DFT results

r2SCAN run on nitrogen atom occupying an interstitial hole at the Σ3 (112)[1-10] symmetric tilt CSL boundary in CsCl-structure IrAl, most stable interstitial site, solute coverage of 1 atom per 0.88 nm² (remark: not checked against measurements) finished: segregation energy from an interstitial site in bulk IrAl (negative if bound) = -1.93 eV